Computed values

According to GGA-PBEsol, 4H-Ge in P63/mmc (+3% shear strain between [11-20] and [1-100]) has a calculated E_gap of 0.00 eV.
At the rev-vdW-DF2 level, VTiHfSe₆ in Cm (-3% uniaxial strain along [010]) shows a calculated E_gap of 0.00 eV.
According to HSE06+D3(BJ), C6H3F3 in C2/c has a calculated E_gap of 5.67 eV.
At the PBEsol+D3(BJ) level, Al₄Ga₂P₃Sb₃ in P4̄m2 (-2.4% biaxial strain in the (001) plane) shows a calculated E_gap of 0.36 eV.
At the HSE level, PbCoGdSi₂ in Aem2 (at 7.5 GPa) shows a calculated E_gap of 0.00 eV.
According to DFT-LDA, indium niobate in C2/c (on the lattice of BiNbO4) has a calculated E_gap of 2.07 eV.
According to HSE06+D3(BJ), Sn2H2Cl4 in P21/c has a calculated E_gap of 4.47 eV.
According to r²SCAN, ZnMnSr₂O₂SeS in P3m1 has a calculated E_gap of 1.22 eV.
According to mBJ, double perovskite TaLaCa₂O₆ has a calculated E_gap of 4.99 eV.
At the PBE0@PBE level, MoTa₂O₈ in Cmm2 (+0.8% biaxial strain in the (100) plane) shows a calculated E_gap of 3.61 eV.
At the r2SCAN+SOC level, InZr₂C MAX phase shows a calculated E_gap of 0.00 eV.
At the HSE03 level, Ti₂MgB₆ in P6/mmm shows a calculated E_gap of 0.00 eV.
At the TASK level, CuRuTaMg in P4₂22 shows a calculated E_gap of 0.00 eV.
At the GGA-PBEsol level, In3GaBSb5 in R3m shows a calculated E_gap of 0.00 eV.
At the DFT-LDA level, Bi₂TeO₆ in Cmce (at 6 GPa) shows a calculated E_gap of 1.58 eV.
At the DFT-LDA level, WYO₄ in Cmmm (-1.5% biaxial strain in the (010) plane) shows a calculated E_gap of 0.00 eV.